First-principles data

DFT (r2SCAN) predicts that the (100) facet of cubic InAuZr6 (Pm-3, cubic) has a surface energy of 1.77 J/m2.